Relaxed structures from a DFT study of C on N's site at the threading edge (a-type) dislocation in AlN (P63mc)

They can include metastable forms and reference structures, such as a clean host or a free molecule. Learned potentials proposed many of the starting structures, and made any amorphous part.

The defect in the dipole's cell (Al340CN339, charge -1), relaxed in r2SCAN with forces of up to 0.19 eV/Å left:
680
Lattice="26.4386 0 -0.0002 1.6211 26.9622 -0.0001 0 0 9.9566" pbc="T T T"
Al 16.431 16.697 0.001
Al 13.482 16.866 0
Al 18.073 19.354 0
Al 15.075 19.522 0.001
C 20.989 20.796 1.459
N 8.99 9.051 1.828
N 25.074 16.409 1.848
N 23.446 18.994 1.79
N 26.331 19.313 1.85
N 19.995 21.783 1.848
N 24.27 21.838 1.821
N 18.909 0.144 1.907
N 22.174 0.116 1.902
N 15.594 0.332 1.91
N 25.494 0.256 1.896
N 2.378 0.431 1.897
N 5.691 0.601 1.901
N 12.263 0.56 1.907
N 8.975 0.668 1.905
N 20.559 2.795 1.901
N 23.791 2.813 1.899
N 0.634 2.933 1.899
N 17.323 2.877 1.905
N 3.951 3.105 1.901
N 14.024 3.059 1.908
N 7.312 3.308 1.906
N 10.664 3.292 1.908
N 19.006 5.505 1.901
N 22.178 5.467 1.897
N 25.364 5.512 1.897
N 2.155 5.643 1.902
N 15.807 5.624 1.907
N 12.526 5.843 1.915
N 5.455 5.859 1.91
N 8.984 6.242 1.939
N 20.659 8.183 1.891
N 23.719 8.178 1.889
N 17.621 8.28 1.893
N 26.771 8.269 1.887
N 3.337 8.455 1.884
N 14.636 8.459 1.891
N 6.214 8.742 1.861
N 11.763 8.734 1.866
N 22.193 10.884 1.881
N 25.176 10.938 1.879
N 19.217 10.959 1.886
N 1.686 11.111 1.879
N 16.283 11.144 1.889
N 4.592 11.359 1.875
N 13.379 11.367 1.882
N 7.491 11.607 1.863
N 10.486 11.607 1.866
N 20.722 13.619 1.874
N 23.668 13.603 1.867
N 17.821 13.835 1.887
N 26.592 13.772 1.87
N 3.062 14.011 1.875
N 14.905 14.036 1.888
N 5.991 14.22 1.874
N 11.98 14.228 1.88
N 8.987 14.294 1.875
N 22.185 16.249 1.855
N 19.347 16.512 1.872
N 1.532 16.67 1.867
N 16.431 16.712 1.89
N 4.477 16.863 1.874
N 13.487 16.882 1.887
N 7.474 16.966 1.879
N 10.491 16.972 1.883
N 18.072 19.355 1.888
N 2.876 19.498 1.872
N 15.072 19.532 1.891
N 5.913 19.618 1.881
N 12.036 19.636 1.89
N 8.975 19.665 1.886
N 16.824 22.116 1.886
N 27.474 22.056 1.869
N 4.218 22.213 1.883
N 7.384 22.308 1.89
N 10.536 22.327 1.894
N 13.679 22.264 1.895
N 22.155 24.329 1.912
N 18.773 24.545 1.916
N 25.563 24.538 1.889
N 2.448 24.73 1.889
N 15.436 24.817 1.904
N 5.722 24.887 1.893
N 8.961 24.972 1.898
N 12.185 24.951 1.901
Al 24.98 18.189 2.441
Al 22.889 20.679 2.432
Al 25.948 21.08 2.448
Al 22.173 1.93 2.478
Al 18.928 1.96 2.481
Al 25.454 2.048 2.478
Al 15.643 2.136 2.484
Al 2.325 2.218 2.479
Al 5.66 2.4 2.48
Al 12.31 2.362 2.484
Al 8.984 2.479 2.482
Al 20.583 4.597 2.483
Al 23.777 4.612 2.481
Al 0.567 4.723 2.482
Al 17.383 4.679 2.485
Al 3.843 4.889 2.485
Al 14.13 4.852 2.489
Al 7.21 5.096 2.505
Al 10.778 5.08 2.509
Al 19.109 7.304 2.488
Al 22.186 7.265 2.485
Al 25.273 7.309 2.485
Al 1.905 7.433 2.487
Al 16.06 7.421 2.491
Al 4.906 7.622 2.49
Al 13.072 7.612 2.493
Al 7.732 7.926 2.498
Al 10.242 7.92 2.499
Al 20.685 9.977 2.486
Al 23.699 9.971 2.483
Al 17.696 10.079 2.489
Al 26.701 10.066 2.482
Al 3.221 10.252 2.481
Al 14.755 10.263 2.487
Al 6.123 10.516 2.479
Al 11.853 10.513 2.483
Al 8.988 10.749 2.48
Al 19.218 12.747 2.488
Al 22.191 12.666 2.481
Al 25.173 12.724 2.476
Al 1.674 12.908 2.476
Al 16.302 12.948 2.487
Al 4.587 13.148 2.478
Al 13.387 13.158 2.486
Al 7.505 13.357 2.483
Al 10.47 13.359 2.486
Al 20.701 15.385 2.487
Al 23.673 15.372 2.473
Al 17.827 15.633 2.491
Al 26.59 15.564 2.467
Al 3.057 15.806 2.473
Al 14.911 15.832 2.49
Al 5.999 15.995 2.48
Al 11.969 16.004 2.487
Al 8.984 16.064 2.484
Al 22.117 17.975 2.487
Al 19.428 18.284 2.532
Al 1.439 18.466 2.463
Al 16.511 18.502 2.495
Al 4.424 18.648 2.473
Al 7.454 18.747 2.479
Al 13.527 18.669 2.487
Al 10.499 18.753 2.484
Al 18.288 21.106 2.517
Al 2.67 21.277 2.461
Al 15.209 21.317 2.487
Al 5.824 21.401 2.472
Al 12.092 21.422 2.482
Al 8.964 21.451 2.478
Al 20.404 23.586 2.513
Al 23.947 23.589 2.455
Al 27.279 23.828 2.46
Al 17.027 23.886 2.489
Al 4.12 23.995 2.468
Al 13.777 24.05 2.482
Al 7.358 24.096 2.475
Al 10.567 24.116 2.479
Al 22.157 26.189 2.476
Al 25.488 26.326 2.471
Al 18.838 26.362 2.485
Al 2.375 26.513 2.472
Al 15.503 26.607 2.483
Al 5.686 26.677 2.475
Al 12.219 26.748 2.481
Al 8.964 26.769 2.478
N 7.701 7.836 4.349
N 8.989 10.718 4.337
N 23.672 15.351 4.347
N 22.11 17.98 4.326
N 25.047 18.135 4.305
N 23.063 20.633 4.274
N 18.925 1.986 4.394
N 22.176 1.954 4.39
N 25.458 2.078 4.387
N 15.636 2.167 4.395
N 2.328 2.25 4.388
N 5.664 2.429 4.395
N 12.302 2.393 4.399
N 8.983 2.504 4.397
N 20.585 4.61 4.388
N 23.779 4.628 4.385
N 0.565 4.742 4.386
N 17.385 4.693 4.391
N 3.84 4.913 4.391
N 14.132 4.874 4.396
N 7.224 5.129 4.399
N 10.758 5.116 4.402
N 19.113 7.3 4.381
N 22.187 7.264 4.379
N 25.27 7.308 4.377
N 1.891 7.426 4.374
N 16.073 7.41 4.38
N 4.875 7.598 4.368
N 13.102 7.585 4.374
N 10.274 7.829 4.351
N 20.682 9.963 4.375
N 23.701 9.96 4.371
N 17.689 10.059 4.378
N 26.707 10.05 4.369
N 3.228 10.23 4.369
N 14.748 10.238 4.377
N 6.128 10.487 4.36
N 11.849 10.483 4.364
N 22.189 12.648 4.365
N 19.204 12.722 4.373
N 25.183 12.704 4.361
N 1.693 12.881 4.364
N 16.284 12.916 4.378
N 4.604 13.123 4.365
N 13.372 13.133 4.374
N 7.514 13.336 4.358
N 10.461 13.337 4.361
N 20.686 15.36 4.361
N 26.614 15.528 4.351
N 17.805 15.592 4.379
N 3.077 15.781 4.362
N 14.894 15.808 4.379
N 6.011 15.978 4.364
N 11.957 15.986 4.372
N 8.984 16.05 4.367
N 19.366 18.233 4.391
N 1.469 18.443 4.351
N 16.478 18.489 4.38
N 4.437 18.637 4.365
N 7.457 18.741 4.372
N 10.493 18.746 4.376
N 13.509 18.657 4.38
N 26.002 21.087 4.365
N 18.22 21.151 4.379
N 2.686 21.283 4.372
N 15.18 21.324 4.39
N 5.828 21.408 4.377
N 12.081 21.427 4.385
N 8.962 21.456 4.381
N 20.394 23.605 4.404
N 23.937 23.638 4.38
N 17.018 23.93 4.4
N 27.284 23.863 4.377
N 4.124 24.02 4.381
N 7.36 24.115 4.384
N 10.566 24.133 4.388
N 13.772 24.072 4.393
N 22.154 26.22 4.396
N 18.829 26.402 4.395
N 25.491 26.364 4.386
N 2.381 26.549 4.384
N 15.495 26.645 4.396
N 5.691 26.707 4.388
N 8.966 26.793 4.391
N 12.215 26.774 4.394
Al 12.54 5.85 4.949
Al 5.441 5.868 4.945
Al 8.986 6.298 4.868
Al 8.989 8.992 4.95
Al 23.528 18.991 4.904
Al 26.342 19.297 4.94
Al 24.255 21.813 4.936
Al 22.176 0.137 4.961
Al 18.904 0.166 4.967
Al 25.493 0.281 4.963
Al 15.591 0.362 4.97
Al 2.377 0.459 4.965
Al 5.692 0.623 4.966
Al 12.262 0.584 4.97
Al 8.975 0.686 4.967
Al 20.56 2.81 4.967
Al 23.793 2.831 4.964
Al 17.322 2.896 4.969
Al 0.632 2.956 4.965
Al 3.949 3.131 4.964
Al 14.024 3.083 4.967
Al 7.312 3.333 4.96
Al 10.664 3.317 4.961
Al 19.011 5.512 4.969
Al 22.179 5.475 4.968
Al 25.361 5.523 4.965
Al 15.818 5.632 4.965
Al 2.144 5.655 4.961
Al 20.66 8.18 4.972
Al 23.718 8.177 4.97
Al 17.625 8.271 4.974
Al 26.768 8.265 4.969
Al 3.33 8.441 4.969
Al 14.644 8.442 4.975
Al 6.218 8.708 4.962
Al 11.759 8.7 4.965
Al 19.211 10.946 4.977
Al 22.193 10.876 4.973
Al 25.18 10.929 4.969
Al 1.696 11.095 4.967
Al 16.274 11.123 4.976
Al 4.604 11.338 4.967
Al 13.369 11.345 4.973
Al 7.502 11.579 4.968
Al 10.476 11.579 4.97
Al 20.715 13.609 4.977
Al 23.671 13.595 4.967
Al 17.805 13.808 4.979
Al 26.606 13.752 4.962
Al 3.076 13.99 4.964
Al 14.893 14.015 4.976
Al 6.004 14.202 4.968
Al 11.968 14.209 4.974
Al 8.987 14.279 4.97
Al 22.177 16.262 4.959
Al 25.087 16.39 4.951
Al 19.329 16.482 4.994
Al 1.54 16.651 4.956
Al 16.425 16.697 4.979
Al 4.485 16.848 4.965
Al 13.478 16.867 4.978
Al 7.477 16.956 4.97
Al 10.488 16.961 4.974
Al 20.88 19.316 4.978
Al 18.039 19.365 4.982
Al 2.877 19.49 4.959
Al 15.059 19.527 4.982
Al 5.912 19.614 4.968
Al 12.031 19.632 4.977
Al 8.973 19.663 4.972
Al 20.012 21.724 5.045
Al 16.797 22.14 4.996
Al 27.477 22.069 4.958
Al 4.216 22.224 4.964
Al 7.383 22.317 4.969
Al 10.534 22.334 4.973
Al 13.671 22.272 4.98
Al 22.15 24.359 4.961
Al 18.769 24.58 4.983
Al 25.552 24.555 4.956
Al 2.442 24.756 4.961
Al 15.435 24.845 4.977
Al 5.721 24.907 4.965
Al 8.962 24.988 4.969
Al 12.186 24.968 4.972
N 6.215 8.742 6.84
N 11.762 8.736 6.844
N 8.99 9.051 6.806
N 7.491 11.607 6.842
N 10.486 11.607 6.844
N 23.676 13.589 6.844
N 26.601 13.759 6.848
N 22.21 16.22 6.819
N 25.103 16.381 6.829
N 1.545 16.666 6.847
N 23.607 18.933 6.762
N 26.389 19.308 6.826
N 2.899 19.501 6.847
N 24.187 21.798 6.848
N 22.176 0.123 6.88
N 18.908 0.163 6.887
N 25.491 0.252 6.876
N 2.377 0.43 6.875
N 15.58 0.361 6.886
N 5.691 0.601 6.879
N 12.26 0.566 6.885
N 8.974 0.669 6.884
N 20.562 2.801 6.879
N 23.792 2.815 6.877
N 0.633 2.932 6.877
N 17.321 2.884 6.884
N 3.951 3.105 6.879
N 14.019 3.068 6.885
N 7.312 3.308 6.884
N 10.662 3.294 6.887
N 19.007 5.507 6.879
N 22.179 5.468 6.875
N 25.365 5.512 6.876
N 2.155 5.641 6.88
N 15.806 5.627 6.885
N 12.524 5.846 6.893
N 5.455 5.859 6.888
N 8.984 6.242 6.917
N 20.659 8.184 6.869
N 23.719 8.178 6.867
N 17.621 8.281 6.872
N 26.773 8.267 6.865
N 3.338 8.453 6.862
N 14.636 8.461 6.869
N 22.194 10.882 6.859
N 25.178 10.932 6.856
N 19.217 10.96 6.865
N 1.689 11.106 6.857
N 16.283 11.146 6.869
N 4.594 11.358 6.853
N 13.379 11.368 6.86
N 20.724 13.621 6.855
N 17.821 13.839 6.871
N 3.066 14.008 6.853
N 14.905 14.037 6.865
N 5.993 14.22 6.852
N 11.98 14.228 6.858
N 8.987 14.294 6.853
N 19.355 16.529 6.881
N 16.43 16.715 6.867
N 4.484 16.863 6.853
N 13.485 16.882 6.866
N 7.477 16.966 6.857
N 10.492 16.971 6.862
N 21.022 19.219 6.919
N 18.041 19.376 6.864
N 15.062 19.533 6.873
N 5.92 19.619 6.858
N 12.033 19.636 6.869
N 8.977 19.666 6.864
N 19.922 21.966 6.906
N 16.804 22.131 6.889
N 27.462 22.054 6.859
N 4.216 22.214 6.864
N 7.384 22.309 6.869
N 10.534 22.327 6.873
N 13.673 22.266 6.879
N 22.148 24.366 6.888
N 25.548 24.523 6.872
N 18.734 24.639 6.891
N 2.444 24.728 6.869
N 15.429 24.829 6.885
N 5.721 24.887 6.872
N 8.961 24.972 6.877
N 12.183 24.953 6.881
Al 23.69 15.354 7.445
Al 26.612 15.544 7.445
Al 22.216 17.945 7.431
Al 25.074 18.154 7.423
Al 1.476 18.464 7.44
Al 22.805 20.498 7.358
Al 25.925 21.056 7.415
Al 18.366 21.157 7.43
Al 2.666 21.275 7.44
Al 20.351 23.63 7.435
Al 23.902 23.58 7.428
Al 27.27 23.825 7.44
Al 4.118 23.995 7.448
Al 22.156 26.203 7.449
Al 25.481 26.319 7.448
Al 22.175 1.934 7.455
Al 18.931 1.972 7.458
Al 25.453 2.046 7.456
Al 2.324 2.217 7.457
Al 15.635 2.152 7.462
Al 5.659 2.4 7.459
Al 12.307 2.366 7.463
Al 8.984 2.479 7.461
Al 20.584 4.6 7.461
Al 23.778 4.614 7.459
Al 0.567 4.722 7.46
Al 17.383 4.684 7.464
Al 3.843 4.889 7.463
Al 14.127 4.858 7.467
Al 7.209 5.096 7.483
Al 10.776 5.082 7.488
Al 19.109 7.306 7.466
Al 22.187 7.266 7.463
Al 25.274 7.309 7.463
Al 1.905 7.431 7.465
Al 16.06 7.423 7.47
Al 4.907 7.621 7.468
Al 13.071 7.614 7.472
Al 7.732 7.925 7.476
Al 10.243 7.92 7.477
Al 20.685 9.977 7.464
Al 23.7 9.97 7.461
Al 17.696 10.08 7.468
Al 26.703 10.062 7.46
Al 3.223 10.249 7.46
Al 14.755 10.265 7.466
Al 6.124 10.515 7.458
Al 11.853 10.514 7.461
Al 8.989 10.748 7.458
Al 22.193 12.665 7.458
Al 25.179 12.716 7.454
Al 19.22 12.751 7.466
Al 1.681 12.901 7.455
Al 16.304 12.951 7.467
Al 4.59 13.146 7.456
Al 13.388 13.159 7.463
Al 7.506 13.357 7.461
Al 10.47 13.358 7.464
Al 20.713 15.395 7.463
Al 17.837 15.649 7.47
Al 3.068 15.802 7.451
Al 14.914 15.834 7.465
Al 6.004 15.994 7.458
Al 11.969 16.003 7.465
Al 8.986 16.064 7.462
Al 19.483 18.369 7.455
Al 16.519 18.513 7.464
Al 4.437 18.648 7.452
Al 7.458 18.747 7.458
Al 13.525 18.668 7.465
Al 10.499 18.753 7.462
Al 15.212 21.318 7.462
Al 5.824 21.402 7.451
Al 12.09 21.422 7.461
Al 8.964 21.451 7.457
Al 17.037 23.904 7.454
Al 7.358 24.096 7.454
Al 10.567 24.117 7.458
Al 13.778 24.052 7.459
Al 18.822 26.408 7.459
Al 2.373 26.511 7.451
Al 15.501 26.617 7.46
Al 5.686 26.677 7.453
Al 8.964 26.769 7.456
Al 12.218 26.75 7.459
N 22.871 20.575 9.225
N 4.876 7.597 9.346
N 7.701 7.835 9.328
N 10.275 7.83 9.33
N 23.701 9.959 9.35
N 26.708 10.048 9.348
N 3.229 10.229 9.348
N 6.129 10.486 9.338
N 11.85 10.483 9.343
N 8.989 10.718 9.315
N 22.191 12.647 9.344
N 25.187 12.699 9.34
N 1.696 12.88 9.343
N 4.605 13.123 9.343
N 7.515 13.336 9.336
N 10.463 13.337 9.339
N 23.686 15.337 9.325
N 20.698 15.364 9.34
N 26.622 15.524 9.331
N 3.08 15.781 9.341
N 6.013 15.978 9.343
N 8.986 16.051 9.346
N 22.167 17.932 9.315
N 25.067 18.133 9.302
N 1.474 18.444 9.333
N 4.438 18.638 9.345
N 25.938 21.067 9.329
N 2.667 21.28 9.35
N 18.927 1.992 9.373
N 22.177 1.956 9.369
N 25.456 2.075 9.365
N 2.327 2.248 9.366
N 15.634 2.174 9.376
N 5.664 2.428 9.373
N 12.302 2.393 9.378
N 8.984 2.503 9.376
N 20.585 4.612 9.366
N 23.779 4.628 9.364
N 0.565 4.741 9.364
N 17.385 4.696 9.37
N 3.839 4.912 9.369
N 14.131 4.876 9.375
N 7.224 5.128 9.378
N 10.757 5.116 9.381
N 19.113 7.301 9.359
N 22.187 7.265 9.357
N 25.27 7.308 9.355
N 1.892 7.425 9.352
N 16.074 7.411 9.359
N 13.103 7.587 9.352
N 20.682 9.964 9.353
N 17.69 10.062 9.356
N 14.75 10.242 9.356
N 19.206 12.726 9.351
N 16.291 12.928 9.357
N 13.374 13.135 9.352
N 17.83 15.626 9.359
N 14.902 15.811 9.357
N 11.961 15.987 9.351
N 19.472 18.34 9.358
N 16.512 18.492 9.364
N 7.459 18.741 9.351
N 10.497 18.746 9.355
N 13.521 18.656 9.36
N 18.314 21.134 9.355
N 15.211 21.318 9.369
N 5.824 21.408 9.356
N 12.092 21.425 9.365
N 8.964 21.456 9.36
N 23.904 23.626 9.352
N 20.385 23.661 9.39
N 17.034 23.927 9.378
N 27.271 23.855 9.355
N 4.12 24.018 9.359
N 7.36 24.114 9.363
N 10.568 24.131 9.367
N 13.778 24.068 9.372
N 22.154 26.229 9.377
N 18.825 26.425 9.382
N 25.485 26.356 9.363
N 2.377 26.544 9.362
N 15.497 26.644 9.376
N 5.69 26.705 9.366
N 8.966 26.792 9.369
N 12.216 26.772 9.372
Al 8.986 6.298 9.847
Al 21.045 19.367 9.777
Al 22.178 0.141 9.939
Al 18.907 0.176 9.946
Al 25.49 0.277 9.94
Al 2.376 0.457 9.943
Al 5.691 0.622 9.944
Al 12.262 0.583 9.948
Al 8.976 0.685 9.946
Al 20.561 2.813 9.946
Al 23.794 2.832 9.943
Al 17.322 2.899 9.947
Al 0.631 2.955 9.943
Al 3.949 3.13 9.942
Al 14.022 3.086 9.947
Al 7.312 3.332 9.938
Al 10.664 3.317 9.94
Al 19.012 5.513 9.947
Al 22.18 5.476 9.946
Al 25.361 5.523 9.943
Al 15.818 5.633 9.944
Al 2.144 5.654 9.94
Al 5.441 5.867 9.924
Al 12.539 5.851 9.927
Al 23.718 8.177 9.948
Al 26.769 8.264 9.947
Al 3.33 8.441 9.948
Al 6.218 8.707 9.94
Al 11.759 8.7 9.943
Al 8.989 8.992 9.928
Al 25.182 10.925 9.948
Al 1.696 11.094 9.946
Al 4.605 11.338 9.945
Al 7.502 11.579 9.946
Al 10.476 11.579 9.948
Al 23.676 13.586 9.946
Al 26.608 13.75 9.942
Al 3.078 13.99 9.943
Al 6.005 14.202 9.947
Al 8.988 14.279 9.949
Al 22.195 16.236 9.949
Al 25.093 16.38 9.931
Al 19.367 16.534 9.933
Al 1.544 16.65 9.936
Al 4.487 16.848 9.945
Al 7.478 16.956 9.949
Al 23.545 18.963 9.885
Al 26.351 19.298 9.922
Al 2.879 19.49 9.942
Al 5.913 19.615 9.947
Al 24.173 21.79 9.868
Al 19.929 21.91 9.887
Al 16.829 22.132 9.948
Al 27.443 22.059 9.925
Al 4.207 22.222 9.94
Al 7.382 22.316 9.947
Al 22.158 24.379 9.937
Al 25.54 24.544 9.93
Al 2.436 24.75 9.939
Al 5.719 24.905 9.943
Al 8.962 24.986 9.947
Al 12.189 24.965 9.95
Al 15.586 0.371 9.952
Al 20.66 8.18 9.951
Al 17.625 8.273 9.953
Al 14.644 8.444 9.953
Al 19.212 10.949 9.954
Al 22.193 10.876 9.951
Al 16.277 11.129 9.953
Al 13.37 11.345 9.952
Al 20.717 13.611 9.952
Al 17.815 13.827 9.952
Al 14.895 14.017 9.955
Al 11.969 14.209 9.953
Al 10.49 16.961 9.953
Al 12.038 19.63 9.955
Al 8.976 19.663 9.951
Al 10.539 22.332 9.951
Al 13.687 22.268 9.954
Al 18.754 24.621 9.955
Al 15.439 24.841 9.952
